Simulation summary

- ordered Sn0.4Ge0.6Te in C2/m, +3.6% shear deformation between [100] and [010]: LDA (remark: doubtful: the gap is so narrow that the bands may be crossed or inverted) calculated E_g^dir 0.149 eV
- Be4I5Br3 in P1, -1.5% biaxial strain in the (001) plane, other dimensions held: GLLB-SC calculated E_g^dir 6.811 eV
- Al2PAs in P3m1, -2.4% uniaxial strain along [0001], other dimensions held: GW (G0W0@PBE) calculated E_g^dir 2.687 eV
- GeSi2N4 in P21/m, +0.8% biaxial strain in the (001) plane: PBE calculated E_g^dir 3.473 eV
- GaTe, sheet, +6% biaxial strain in its plane: HSE06@PBE calculated E_g^dir 1.464 eV
- rock-salt AgBr in Fm-3m: HSE06 calculated E_g^dir 4.009 eV [lab value: AgBr (phase not stated): smallest direct gap = 4.44 eV (4.2 K, exciton peak plus binding energy, optical absorption)]
- Ag2Ge2O3 in R-3m, at 3 GPa: HSE06@PBE calculated E_g^dir 2.314 eV
- α-PbO2-type TiO2: PBEsol0 calculated E_g^dir 4.869 eV [lab value: TiO2 (anatase, I41/amd): smallest direct gap = 3.5 eV]
- SiGe in P-6m2, +1.6% uniaxial strain along [11-20], other dimensions held: HSEsol calculated E_g^dir 0.580 eV
- AlScYN3 in P3m1: GW (G0W0@LDA) calculated E_g^dir 2.482 eV
- ordered CdS0.5Te0.5 in Cm: HSE06@PBE calculated E_g^dir 1.097 eV
- ordered ZnS0.75Se0.25 in P3m1, ε_biax = +1.5% in the (0001) plane: GLLB-SC calculated E_g^dir 2.898 eV
- zinc-blende CdTe in F-43m, -0.8% strain applied along the [001] axis: HSE06 calculated E_g^dir 1.442 eV [lab value: unstrained CdTe (sphalerite, F-43m): band gap = 1.5 eV (at Γ)]
- ordered PbHf0.5Zr0.5O3 in P4/mmm, at a pressure of 2 GPa: HSE06@PBE calculated E_g^dir 3.511 eV
- ordered CdS0.8Se0.2 in R3m: LAK calculated E_g^dir 1.549 eV
- ordered GeSe0.5Te0.5 in Pmn21: HSE06@PBE calculated E_g^dir 0.976 eV